formula	theory	result
delafossite PtCoO<sub>2</sub> (01-12) on top of TaN (11-20) (P-62m)	r2SCAN+rVV10	shortest nearest-neighbor distance across the interface 1.88 Å
C49 ZrSi<sub>2</sub> (001) on top of orthorhombic Al<sub>4</sub>CO<sub>4</sub> (010)	r2SCAN+rVV10	shortest nearest-neighbor distance across the interface 1.74 Å; interface dipole -0.27 eV
P21/c MoO2(010) on Pnma YScO3(110)	r2SCAN+rVV10	shortest nearest-neighbor distance across the interface 1.88 Å; interface dipole 0.16 eV
monoclinic Ir<sub>4</sub>Si<sub>5</sub> (001) on top of tetragonal BaS<sub>3</sub> (100)	r2SCAN+rVV10	shortest nearest-neighbor distance across the interface 2.25 Å; interface dipole 0.63 eV
TaN (11-20) (P-6m2) on top of orthorhombic SrCaSn (001)	r2SCAN+rVV10	shortest nearest-neighbor distance across the interface 2.51 Å; interface dipole 2.18 eV
delafossite PtCoO<sub>2</sub> (0001) on top of β-FeSi<sub>2</sub> (201)	r2SCAN+rVV10	shortest nearest-neighbor distance across the interface 2.25 Å; interface dipole 0.47 eV
cubic Mo<sub>3</sub>Ga (100) on top of tetragonal MnF<sub>2</sub> (100)	r2SCAN+rVV10	shortest nearest-neighbor distance across the interface 2.08 Å; interface dipole -1.26 eV
orthorhombic Zr<sub>2</sub>Se (100) on top of scheelite-type SrZnF<sub>4</sub> (112)	r2SCAN+rVV10	shortest nearest-neighbor distance across the interface 2.14 Å; interface dipole 0.82 eV
Fd-3m C(111) on F-43m YPtSb(110)	r2SCAN+rVV10	shortest nearest-neighbor distance across the interface 2.16 Å
cubic LiZn (110) on top of cubic CuI (110)	r2SCAN+rVV10	shortest nearest-neighbor distance across the interface 2.40 Å; interface dipole -0.22 eV
monoclinic ZrTe<sub>3</sub> (001) on top of InSe (0001) (P6<sub>3</sub>/mmc)	r2SCAN+rVV10	shortest nearest-neighbor distance across the interface 3.69 Å; interface dipole -0.04 eV
cubic ErSb (100) on top of pyrochlore La<sub>2</sub>Zr<sub>2</sub>O<sub>7</sub> (110)	r2SCAN+rVV10	shortest nearest-neighbor distance across the interface 2.09 Å; interface dipole 1.11 eV
P63/mmc Pt2Si3(0001) on F-43m GaSb(110)	r2SCAN+rVV10	shortest nearest-neighbor distance across the interface 2.46 Å; interface dipole -0.19 eV
cubic MgS (100) on top of rhombohedral Ba<sub>2</sub>BiSbO<sub>6</sub> (01-12)	r2SCAN+rVV10	shortest nearest-neighbor distance across the interface 1.94 Å
413 MAX phase AlTi<sub>4</sub>N<sub>3</sub> (0001) on top of trigonal La<sub>2</sub>O<sub>3</sub> (0001)	r2SCAN+rVV10	shortest nearest-neighbor distance across the interface 2.05 Å; interface dipole 2.94 eV
tetragonal Hf<sub>3</sub>Si<sub>2</sub> (100) on top of pyrochlore La<sub>2</sub>Zr<sub>2</sub>O<sub>7</sub> (110)	r2SCAN+rVV10	shortest nearest-neighbor distance across the interface 1.95 Å; interface dipole 0.74 eV
cubic TiW (100) [bcc (100)] on top of tetragonal PbTiO<sub>3</sub> (100)	r2SCAN+rVV10	shortest nearest-neighbor distance across the interface 2.00 Å; interface dipole 0.30 eV
orthorhombic LaRh (001) on top of scheelite-type SrZnF<sub>4</sub> (001)	r2SCAN+rVV10	shortest nearest-neighbor distance across the interface 2.40 Å; interface dipole -1.02 eV
R-3 Pd20Te7(01-12) on Pnma YScO3(001)	r2SCAN+rVV10	shortest nearest-neighbor distance across the interface 2.03 Å; interface dipole 0.43 eV
hexagonal V<sub>2</sub>AlC (0001) on top of β-Zr<sub>2</sub>N<sub>2</sub>S (0001)	r2SCAN+rVV10	shortest nearest-neighbor distance across the interface 1.94 Å; interface dipole 1.03 eV
R-3m Bi(01-15) on F-43m CdS(100)	r2SCAN+rVV10	shortest nearest-neighbor distance across the interface 3.14 Å; interface dipole -0.66 eV
hexagonal MnAs (10-10) on top of rock-salt MgO (100)	r2SCAN+rVV10	shortest nearest-neighbor distance across the interface 2.92 Å; interface dipole 0.42 eV
rock-salt ErAs (100) on top of zinc-blende ZnTe (100)	r2SCAN+rVV10	shortest nearest-neighbor distance across the interface 2.44 Å; interface dipole -0.61 eV
Heusler Co<sub>2</sub>FeSi (111) on top of orthorhombic AuSn<sub>4</sub> (001)	r2SCAN+rVV10	shortest nearest-neighbor distance across the interface 2.56 Å